Calculated properties

DFT (PBE) predicts that a neutral Cu interstitial (Cuᵢ) in lautite (AsCuS) (24-atom supercell) has an average DOS within approximately ±0.4 eV of the Fermi level of 0.172 states/eV per atom.
PBE+D3(BJ) predicts that an atomically thin sheet of CTeW in Cmc2₁ (number of layers: 1) has a mean NN distance of 2.318 Å, a vertical distance between the top and bottom atoms of 6.091 Å, a unit-cell parameter a of 2.969 Å and a lattice constant b of 5.164 Å.
DFT-LDA predicts that AgCuAl6 in P4/mmm has an average DOS within approximately ±0.4 eV of the Fermi level of 0.350 states/eV per atom.
DFT (PBEsol) predicts that the B19 IrW(001) surface (19.4 Å thick) has a calculated bandgap of 0.00 eV.
MACE-MPA-0 (machine-learned potential) predicts that substitutional Br on the Se site (Br_Se) (site 1 of 2) in ordered K₀.₅Na₀.₅LiSe in P4mm (1 of 8 replaced) has an energy of substitution of -0.04 eV.
PET-OMat-S+D3(BJ) (machine-learned potential) gives substitutional P on the Se site (P_Se) (next to 1 In and 2 Sb) in InSb₃Se₂Te₄ in P1 (1 of 6 replaced) an energy of substitution of 1.16 eV.
DFT (PBEsol) gives ordered Mg₀.₇₅Cd₀.₂₅S₀.₂₅Se₀.₂₅Te₀.₅ in Pmm2 a Voigt–Reuss–Hill shear modulus of 13.75 GPa, an E_VRH of 37.39 GPa, a largest normal-mode wavenumber at the simulation cell's Brillouin-zone center of 325.6 1/cm and a mixing energy relative to Cd₄SSeTe₂ and Mg₄SSeTe₂ in the Pmm2 structure of 6.114 meV per atom.
DFT (PBEsol) gives substitutional Bi on the Se site (Bi_Se) (site 2 of 5) in ordered HfSnS₁.₅Se₂.₅ in Pm (1 of 10 replaced) a calculated energy separation between the highest filled and lowest empty states of 0.000 eV.
DFT (PBE) gives a neutral Sr vacancy in SrCaSi in Pnma (24-atom cell, from the pure elements) (remark: doubtful: it includes the strain energy of another functional's geometry) a ΔEf of 2.95 eV.
DFT (PBE) gives CHfNNb in P4/mmm a unit-cell parameter a of 3.184 Å, a lattice constant c of 4.552 Å, a density of 10.70 g/cm³, a mean NN distance of 2.251 Å and a shortest interatomic distance d_min of 2.251 Å.
SevenNet-l3i5 (machine-learned potential) predicts that a neutral missing N atom (V_N) (next to 6 Al) in ordered Al₀.₇₅In₀.₂₅N in Pm-3m (32-atom supercell, referenced to the pure elements) has a ΔEf of 5.00 eV.
AM05 gives neutral O at an interstitial site (Oᵢ) in Si in I4₁/amd (referenced to the elemental phases, 32 atoms per supercell, biaxial ε∥ = +1% in (001)) (remark: doubtful: it includes the strain energy of another functional's geometry) a ΔEf of -2.37 eV.